Simulation summary

[optB88-vdW//rev-vdW-DF2] SiH3N(CH3)2/ScSi(010) (Sc/Si-terminated, axis convention c < a < b) (remark: the same calculation in rev-vdW-DF2 missed its lab check on binding energies; some starts fell apart, so it may be short-lived): harmonic free energy of adsorption at 10 Pa (200 °C) = -0.33 eV, harmonic free energy of adsorption at 10 Pa (300 °C) = -0.03 eV, harmonic free energy of adsorption at 10 Pa (400 °C) = 0.26 eV
[r²SCAN+rVV10] amorphous SiO2 with 4.1 OH/nm², loss peak (mostly the bend of CH bonded to two C and Ru) in the infrared difference spectrum (after less before, reacting groups only, field normal to the surface, 20 cm-1 line width) of the step O-H* + O-Ru(C5H5)* → (O)2Ru* + CpH (earlier: RuCp2 binds at O-H and loses Cp as CpH), slab model with a cell area of 1.5 nm² (remark: not checked against measurements; one small patch, and a learned potential made the glass; the product may have lower forms): infrared intensity lost (per cell, as that of one line of the same height) = 1.1 km/mol
[DD-PBE0 on HSE06 geometries] monoclinic HfO2 (P21/c), F on O's site next to Lu on Hf's site, charge -1, spin 1/2, on the O site with 3 Hf at a mean 2.08 Å, about C1 symmetry, nucleus: Hf with 7 O at 2.07 to 2.25 Å, 3.2 Å from the atom with the most spin (remark: hardly checked against measurements for such a metal; the orbital term is left out, and may be large; the isotropic part lacks core polarization): isotropic ¹⁷⁷Hf hyperfine coupling a = -17.7 MHz, axial ¹⁷⁷Hf hyperfine coupling b (A∥ = a + 2b) = 6.07 MHz
[HSE06 on r²SCAN geometries] non-crystalline In-Zn oxide of metal composition In:Zn = 5:1, O atom (bonded to 3 In; 3.25 Å from the defect) at an O vacancy (charge 0; the missing O was bonded to 3 In; nearest metals In at 1.8 Å, In at 1.9 Å, In at 2.4 Å, Zn at 3.0 Å and In at 3.8 Å) (remark: such values missed their lab check; a learned potential made the glass): quadrupole coupling C_Q of ¹⁷O = -5.14 MHz
[r²SCAN+rVV10 on rescaled r²SCAN geometries] VSi2 (P6222), F trapped at a vacancy of V, F next to 3 Si (remark: not checked against measurements): binding energy of interstitial F to the vacancy (positive if they attract, without zero-point energy) = 2.71 eV, binding energy of interstitial F to the vacancy (positive if they attract, with zero-point energy from r2SCAN) = 2.74 eV
[r²SCAN+rVV10] p(2×2)-O/Ir(111) (0.25 ML, fcc hollow), surface O atom (bonded to Ir, and to Si of the adsorbate; 0.8 Å above the adsorbate-free surface's top heavy atom) beside intact adsorbed SiCl2, surface concentration Γ = 0.98 nm⁻² (remark: a bond of the surface opens): bond length O-Ir = 2.05 Å, bond length O-Si (to the adsorbate) = 1.62 Å
[r²SCAN+rVV10] uncovered (010) surface of beta-phase Ga2O3, etch step *OH + *OH → *O + H2O(g) (H2O forming from OH and a neighbouring OH; once the site has reacted with 2 HCl), lateral cell size: 1.37 nm² (remark: not checked against measurements; a higher saddle may lie on the way; the initial surface may have a lower form; the saddle covers only a later part of the step; the surface is metastable, as it has a lower form): activation barrier = 1.44 eV
[r²SCAN+rVV10] zinc-doped zinc blende BeO, 33.3 at.% on the cation sublattice, relaxed lattice parameters and positions (zero stress), one Be32Zn16O48 SQS, no configurational averaging: mean Bader charge of Be = 1.76 e, mean Bader charge of Zn = 1.27 e, mean Bader charge of O = -1.60 e
[ωB97M-V//ωB97X-D3(BJ)] gaseous MoCl4(thf), name: tetrachloro(tetrahydrofuran)molybdenum (remark: not checked against measurements): adiabatic ionization energy = 8.21 eV
[r²SCAN ΔSCF] 4H-SiC, vanadium atom occupying a Si lattice site next to a Ga atom occupying a Si lattice site, 4H polytype, charge 0, on the Si site with 4 C at 1.89 to 1.90 Å and the Si site with 4 C at 1.88 to 1.89 Å, atom: C with 1 V at 1.87 Å, 2 Si at 1.87 Å and 1 Ga at 2.05 Å, 1.9 Å from the defect (remark: such values missed their lab check): core-level C 1s binding-energy shift (relative to the same site in the perfect crystal) = -0.25 eV, core-level C 1s binding-energy shift (relative to the mean over C's sites in the perfect crystal) = -0.23 eV, initial-state part of the C 1s shift (relative to the same site in the perfect crystal) = 0.12 eV, final-state (screening) part of the C 1s shift (relative to the same site in the perfect crystal) = -0.37 eV
[DD-PBE0 on HSE06 geometries] bixbyite In2O3 (Ia-3), Tc atom occupying an In lattice site, charge +3, spin 1/2, on the In site with 6 O at a mean 2.19 Å, about C2 symmetry, nucleus: Tc with 6 O at 1.78 to 2.18 Å, part of the defect and with the most spin (remark: not checked against measurements): quadrupole coupling eQVzz/h of ⁹⁹Tc = -15.5 MHz
[r²SCAN+rVV10] one Fe atom on free-standing monolayer 1H-WSe2 with O in place of one Se of the upper face, where it lands from above (remark: this method missed its lab check): height above the sheet's mid-plane = 2.67 Å